First-principles data

Formula & Space group & Method & Result \\
\hline
C$_{22}$H$_{24}$N$_4$O$_4$Zn & P$\bar{1}$ & r2SCAN+rVV10 & m$_e$* along a 1.8 m_0 \\
CoTiNbO6 & P42nm & r2SCAN+U shifted to the HSE06 gap & calculated blueshift of the absorption onset from the bandgap 0.57 eV; optical absorption edge at 10 μm⁻¹ (direct transitions only) 3.81 eV; α at 589 nm (direct transitions only) 0.00 per μm; η$_{max}$ of an ideal 0.5 μm thick solar cell (direct transitions only) 2.6 % \\